InNi₂Mg (P6₃/mmc); WC (remark: doubtful: it includes the strain energy of another functional's geometry); ΔE (vs. Fm3̄m phase) 27.07 meV atom⁻¹